Crystal, Space group, Case, Functional, Remark, Result
H₆Mg₂Os, "Fm3̄m, no. 225", -1% biaxial strain in the (111) plane, SevenNet-0 (machine-learned potential), without LO-TO splitting, highest zone-center phonon 2549 cm⁻¹
AgAl, "P6̄m2, no. 187", -, PBEsol, -, formation energy -0.08 eV per atom
anatase-type SnO2, I41/amd, "+2.4% biaxial strain in the (001) plane, other dimensions held", revPBE+D3(BJ), doubtful, hole mass (harmonic mean over directions) 2.993 m_e
Cd₂HgS₄Zn, "P3m1, no. 156", P3m1 order with 40% unlike pairs, Stillinger-Weber (force field), -, volume 23.5 Å³ per atom
BrPTi, "P6̄m2, no. 187", +0.75% biaxial strain in the (0001) plane, r2SCAN+rVV10, -, "energy relative to the unstrained cell 1.058 meV/atom; mean in-plane stress, positive in tension 1.147 GPa"
ordered AlP₀.₅Sb₀.₅, "R3m, no. 160", -, r2SCAN, -, volume 24.8 Å³ per atom
NaLiNbO2, P3m1, -, PBE, -, volume 12.9 Å³ per atom
ZnSiN2, P3m1, -, revPBE, -, volume 11.0 Å³ per atom